DFT results

Ce2LaLiN4 [Cmcm] / HSE06 hybrid DFT / computed minimum direct band gap: 2.03 eV / computed energy gap including spin-orbit interaction: 1.70 eV
RhK2Br2Cl4 [I4/mmm] / HSE06 hybrid DFT / computed minimum direct band gap: 0.59 eV
NiZnAs2O7 [P21/c] / HSE06 hybrid DFT / computed minimum direct band gap: 4.25 eV
InSbSeS2 [P21/m] / HSE06 hybrid DFT / computed minimum direct band gap: 1.91 eV / computed energy gap including spin-orbit interaction: 1.71 eV / computed minimum direct band gap with spin-orbit coupling: 1.86 eV
C14H10O2N2Cl2 [P-1] / HSE06 hybrid DFT / computed minimum direct band gap: 2.72 eV / computed energy gap including spin-orbit interaction: 2.60 eV
MgGa2Br4 [C2/m] / HSE06 hybrid DFT / computed minimum direct band gap: 3.43 eV / computed energy gap including spin-orbit interaction: 3.23 eV
CrFeTl2F6 [I4/mmm] / HSE06 hybrid DFT / computed minimum direct band gap: 2.72 eV / computed energy gap including spin-orbit interaction: 2.57 eV
Gd2SiO4(CO3) [P-1] / HSE06 hybrid DFT / computed minimum direct band gap: 6.81 eV
NbTlCsBr6 [C2/c] / HSE06 hybrid DFT / computed minimum direct band gap: 1.52 eV
MnAgLiCl6 [P-31c] / HSE06 hybrid DFT / computed minimum direct band gap: 0.99 eV
ordered KSbSe0.5S1.5 [P1] / HSE06 hybrid DFT / computed minimum direct band gap: 2.14 eV / computed energy gap including spin-orbit interaction: 2.00 eV / computed minimum direct band gap with spin-orbit coupling: 2.03 eV
PbMgIn2Br6 [R3] / HSE06 hybrid DFT / computed minimum direct band gap: 3.51 eV / computed energy gap including spin-orbit interaction: 3.06 eV / computed minimum direct band gap with spin-orbit coupling: 3.17 eV
Bi2SbS4I [C2/m] / HSE06 hybrid DFT / computed minimum direct band gap: 1.20 eV / computed energy gap including spin-orbit interaction: 0.43 eV / computed minimum direct band gap with spin-orbit coupling: 0.80 eV
ZnHgSrF6 [P-31c] / HSE06 hybrid DFT / computed minimum direct band gap: 4.97 eV / computed energy gap including spin-orbit interaction: 4.83 eV / computed minimum direct band gap with spin-orbit coupling: 4.83 eV
C13H14N6O3 [P-1] / r2SCAN+rVV10 / computed minimum direct band gap: 3.27 eV
tetragonal BiOBr [P4/nmm] / HSE06 hybrid DFT / computed minimum direct band gap: 3.30 eV / computed energy gap including spin-orbit interaction: 2.69 eV / computed minimum direct band gap with spin-orbit coupling: 2.88 eV; vs experiment: smallest direct gap = 3.0 eV (293 K, optical absorption), band gap = 2.7 eV (matlockite, approximate value)
RaSeF [C2/m] / HSE06 hybrid DFT / computed minimum direct band gap: 2.90 eV / computed energy gap including spin-orbit interaction: 2.71 eV / computed minimum direct band gap with spin-orbit coupling: 2.87 eV
Cr2CdTbO8 [I-4m2] / HSE06 hybrid DFT (remark: 4f levels left out) / computed minimum direct band gap: 1.70 eV
SnSrK2Se4 [I-42m] / HSE06 hybrid DFT / computed minimum direct band gap: 2.87 eV / computed energy gap including spin-orbit interaction: 2.72 eV / computed minimum direct band gap with spin-orbit coupling: 2.72 eV
TlSrTbBr6 [P-31c] / HSE06 hybrid DFT (remark: 4f levels left out) / computed minimum direct band gap: 4.76 eV / computed energy gap including spin-orbit interaction: 4.37 eV / computed minimum direct band gap with spin-orbit coupling: 4.43 eV
MgY6Si2Se14 [P3] / HSE06 hybrid DFT / computed minimum direct band gap: 2.90 eV / computed energy gap including spin-orbit interaction: 2.59 eV / computed minimum direct band gap with spin-orbit coupling: 2.80 eV
NH4CuPO4·H2O [P21/c] / HSE06 hybrid DFT / computed minimum direct band gap: 4.34 eV
La4Te3S4 [C2/m] / HSE06 hybrid DFT / computed minimum direct band gap: 2.48 eV / computed energy gap including spin-orbit interaction: 2.35 eV / computed minimum direct band gap with spin-orbit coupling: 2.40 eV
PuNaRb2Cl6 [P21/c] / HSE06 hybrid DFT / computed minimum direct band gap: 3.74 eV